Crystal	Symmetry	Theory	Permittivity at 633 nm (ε1)	Permittivity at 633 nm (ε2)
monoclinic Ca₂PdGe (calcium palladium germanide)	P2₁/m	DFT (r2SCAN)	-2.0	14
monoclinic Y₄Ni₂Ga₅ intermetallic	P2/m	DFT (r2SCAN)	-6.2	15
Ca2Pt2Al3	C2/m	DFT (r2SCAN)	-4.1	13
tetragonal CaNi₂Ge₂ (calcium nickel germanide)	I4/mmm	DFT (r2SCAN)	-1.7	8.4
tetragonal Pt₇Ga₂Sn intermetallic	I4/mmm	DFT (r2SCAN)	-4.7	26
CeCoSb2	P4/nmm	DFT (r2SCAN)	-4.0	15
hexagonal LaIr₆Ge₄ (lanthanum iridium germanide)	P-6m2	DFT (r2SCAN)	11	21
tetragonal Ta₃B₂ (tantalum boride)	P4/mbm	DFT (r2SCAN)	4.4	22
monoclinic Cu₂Sb₂Se₅	C2/m	r²SCAN+rVV10	12	8.3
monoclinic Ca₃Ni₂In₃ intermetallic	C2/m	DFT (r2SCAN)	-5.9	13
rhombohedral YMgNi₄Sn₂ intermetallic	R-3m	DFT (r2SCAN)	-4.7	12
tetragonal IrGa₅ intermetallic	I4/mcm	DFT (r2SCAN)	14	18